r²SCAN gives a periodically ordered alloy containing 1 In_Cu per 16 Cu lattice sites in copper (Fm-3m) (Cu$_{15}$In cell with Im-3m symmetry, no net charge) (remark: good to about 1 Å³) a volume change per In atom (from the pure host) of 9.9 Å³.